compound; space group; system; theory; proportion of lattice thermal conductivity due to interband phonon tunnelling at room temperature (Boltzmann transport, HSE06, modified mass for one element) [%]; relative contribution of four-phonon processes to the scattering of heat-carrying modes at room temperature, from the HSE06 Boltzmann transport equation with the atomic mass of one element modified [%]; 50% heat accumulation mean free path Λ_50 at room temperature from the Boltzmann transport equation (HSE06, mass substitution on one element) [nm]; κ_lat(300 K) along the a axis from the BTE with HSE06 force constants and mass substitution on one element [W/(m·K)]; BTE-calculated LTC along the b axis at room temperature using the HSE06 hybrid functional with one element assigned a different mass [W/(m·K)]; c-axis lattice thermal conductivity κ_l at room temperature from Boltzmann transport with the HSE06 hybrid functional and a modified mass for one element [W/(m·K)]
As₂Ba₂Zn; Ibam, No. 72; temperature: 300, grain: 20, mass of: As, mass: 121.8; Boltzmann equation in the hybrid HSE06, with As's mass set to 121.8; 9.21; 8.1; 15.1; 1.23; 1.01; 1.59
BeSe₂Zn; I-42d, No. 122; temperature: 300, mass of: Be, mass: 65.4; Boltzmann equation in the hybrid HSE06, with Be's mass set to 65.4; 1.29; 9.3; 130.3; 18.61; 18.61; 17.78
MgCN2; R-3m; temperature: 300, grain: 20, mass of: Mg, mass: 112.4; Boltzmann equation in the hybrid HSE06, with Mg's mass set to 112.4; 1.91; 18.2; 48.1; 8.00; 8.00; 14.29
CuInMg₂S₄; I-42m, No. 121; temperature: 300, mass of: Mg, mass: 65.4; Boltzmann equation in the hybrid HSE06, with Mg's mass set to 65.4; 2.14; 17.7; 144.6; 8.82; 8.82; 8.53
GeMgNa₂O₄; Pc, No. 7; temperature: 300, mass of: Ge, mass: 164.6; Boltzmann equation in the hybrid HSE06, with Ge's mass set to 164.6; 5.00; 6.0; 65.8; 7.15; 6.09; 7.66
AgGaTe₃Zn; C222₁, No. 20; temperature: 300, mass of: Te, mass: 32.1; Boltzmann equation in the hybrid HSE06, with Te's mass set to 32.1; 2.70; 21.5; 143.5; 3.66; 3.44; 3.99
CsLi₆NbO₆; R-3m, No. 166; temperature: 300, mass of: Cs, mass: 85.5; Boltzmann equation in the hybrid HSE06, with Cs's mass set to 85.5; 9.35; 5.8; 33.5; 5.62; 5.62; 5.99
double perovskite BiLuO₆Sr₂; -; temperature: 300, mass of: Sr, mass: 150.4; Boltzmann equation in the hybrid HSE06, with Sr's mass set to 150.4; 9.74; 10.2; 49.7; 3.58; 3.71; 3.66